Simulation summary

Task: estimate the DFT (PBE) result for rock-salt PbTe.
Answer: unit-cell edge length a 6.569 Å
Measurements on it find a = 6.454 Å (fcc, 298 K).

Task: estimate the revPBE+D3 result for LiV3O8 [P21/m].
Answer: unit-cell edge length a 6.624 Å, cell length b 3.555 Å, c-axis length 11.771 Å and interaxial angle β 104.46 degrees